{"compound": "β-Ga2O3", "space_group": "C2/m", "system": "In on Ga's site next to Li on Ga's site, charge -2, on the Ga site with 6 O at 1.94 to 2.07 Å", "method": "r2SCAN", "atoms-in-molecules (AIM) charge of one oxygen atom 1.4 Å from the defect's center [e]": -1.31, "atoms-in-molecules (AIM) charge of one oxygen atom 1.5 Å from the defect's center [e]": -1.31, "atoms-in-molecules (AIM) charge of one oxygen atom 2.4 Å from the defect's center [e]": -1.31, "atoms-in-molecules (AIM) charge of one oxygen atom 2.6 Å from the defect's center [e]": -1.30, "atoms-in-molecules (AIM) charge of one gallium atom 2.6 Å from the defect's center [e]": 1.99, "average Bader charge of 2 O atoms 2.7 Å from the defect center [e]": -1.31}
{"compound": "gas-phase reaction Ru(cyclo[CHCHCHCHN])(EtCp) + Si(OH)3(Si(OH)3) → Ru(Si(OH)3)(EtCp) + Si(OH)3(cyclo[NCHCHCHCH])", "system": "second reactant: a molecular model of an oxygen vacancy, which is an Si-Si bond; surface modeled: silica", "method": "transition-state theory with Eckart tunneling on PBE0-D3(BJ)//ωB97X-D3(BJ)", "remark": "not checked against measurements; in ωB97M-V at 300 °C it's limited by the products' separation, so only an upper bound; the new group bends back onto the metal, which a surface may not allow; another of the model's groups binds in the highest saddle, which may lie too low", "log₁₀[k∞(100 °C)/(cm³ molec⁻¹ s⁻¹)]": -28.9, "log₁₀[k∞(200 °C)/(cm³ molec⁻¹ s⁻¹)]": -24.6, "log₁₀[k∞(300 °C)/(cm³ molec⁻¹ s⁻¹)]": -21.8, "log₁₀[k∞(400 °C)/(cm³ molec⁻¹ s⁻¹)]": -20.2}
{"compound": "C2H6 adsorbed on fluorinated anatase TiO2(101), with 5.2 terminal F and 5.2 bridging F per nm²", "system": "coverage 0.86 per nm², intact", "method": "RPBE-D3//r²SCAN+rVV10", "remark": "not checked against measurements", "adsorption energy, negative when adsorption is favourable [eV]": -0.22}
{"compound": "CO2 on the (101) face of Al/Cu-terminated θ-CuAl2", "method": "rev-vdW-DF2", "remark": "this method missed its lab check on binding energies", "harmonic Gibbs free energy of adsorption at 10 Pa and 200 °C [eV]": 0.44, "harmonic Gibbs free energy of adsorption at 10 Pa and 300 °C [eV]": 0.69, "harmonic Gibbs free energy of adsorption at 10 Pa and 400 °C [eV]": 0.94}